DFT results

1. KSc2OTe2 (P4/mmm): DFT (r2SCAN) formation energy from the elements -2.0 eV/atom